Calculated properties

DFT-r2SCAN predicts that RhIr3GeSi3 in Pm (spin polarization neglected) has an enthalpy of formation of -0.66 eV/atom.